rhombohedral K₄BeP₂ (space group R3̄m) by PBE -> lowest optical phonon frequency at Γ (imaginary shown as negative) 55.00 cm⁻¹
monoclinic W₃Pd₂Si₄ (space group C2/m) by MACE-MPA-0 (machine-learned potential) -> lowest optical phonon frequency at Γ (imaginary shown as negative) 57.47 cm⁻¹
trigonal Ba₄AlGa₃Si₄H₄ (space group P3m1), lattice parameters set to Sr₄AlGa₃Si₄H₄ values by PBEsol -> lowest optical phonon frequency at Γ (imaginary shown as negative) 96.42 cm⁻¹
trigonal elemental selenium (space group P3₂21), -2.25% [112̄0] uniaxial strain by r2SCAN+rVV10 (remark: doubtful: it relaxed to a cell whose proportions differ from the given one's by over 8%) -> lowest optical phonon frequency at Γ (imaginary shown as negative) 110.7 cm⁻¹
monoclinic Si₂GeN₄ (space group P2₁/m), +2% [010] uniaxial strain by PBEsol -> lowest optical phonon frequency at Γ (imaginary shown as negative) 131.7 cm⁻¹
monoclinic ScLuF₆ (space group P2/m) by r²SCAN -> lowest optical phonon frequency at Γ (imaginary shown as negative) -85.10 cm⁻¹, ε∞ (isotropic average) 2.492, isotropically averaged refractive index n(λ → ∞) 1.579
BeSbSe3 (space group R-3) by PET-OMAD-S+D3(BJ) (machine-learned potential) -> lowest optical phonon frequency at Γ (imaginary shown as negative) -67.52 cm⁻¹
wurtzite gallium monophosphide, [0001], [112̄0] shear strain component = +3.6% by PBEsol -> lowest optical phonon frequency at Γ (imaginary shown as negative) 74.39 cm⁻¹
GeSSe, sheet, lattice parameters set to SnSSe values by PBEsol -> lowest optical phonon frequency at Γ (imaginary shown as negative) 128.4 cm⁻¹
tetragonal YInN₂ (space group P4/mmm) by LDA -> lowest optical phonon frequency at Γ (imaginary shown as negative) 120.7 cm⁻¹
cubic trisodium bismuthide by PBEsol+SOC -> lowest optical phonon frequency at Γ (imaginary shown as negative) 75.22 cm⁻¹
Ti2MoAlC2 (space group P63mc) by PET-OMat-S (machine-learned potential) -> lowest optical phonon frequency at Γ (imaginary shown as negative) 69.68 cm⁻¹
hexagonal vanadium(III) nitride (space group P6₃/mmc), +1% equibiaxial strain in (0001) by r²SCAN -> lowest optical phonon frequency at Γ (imaginary shown as negative) 238.5 cm⁻¹
Pb2SeTe (space group R-3m), +1% biaxial strain in the (0001) plane by PBE -> lowest optical phonon frequency at Γ (imaginary shown as negative) 10.33 cm⁻¹
spinel cobalt(II,III) sulfide, +2.25% equibiaxial strain in (001) by RPBE -> lowest optical phonon frequency at Γ (imaginary shown as negative) 114.7 cm⁻¹
tetragonal LiCuIn₂Se₄ (space group I4̄), -3.6% equibiaxial strain in (001) by PET-OMAD-S (machine-learned potential) -> lowest optical phonon frequency at Γ (imaginary shown as negative) 51.50 cm⁻¹